compound; space group; case; functional; calculated energy band gap [eV]
TlGaAlP3; Imm2; (010) face, film 8.0 angstroms in thickness; DFT-LDA; 1.08
WMoN2; P3m1; -; DFT-LDA; 0.00